Compound, Space group, System, Theory, Remark, Configuration coordinate displacement ΔQ for the +2/+1 transition [amu^½ Å], "Largest atom displacement on changing charge state, +2/+1 [angstrom]"
monoclinic hafnia, "P2₁/c, no. 14", "Ruᵢ, μ_tot(q = +2) = 2 μB, μ_tot(q = +1) = 1 μB", HISS, the spin is unsure, 1.79, 0.08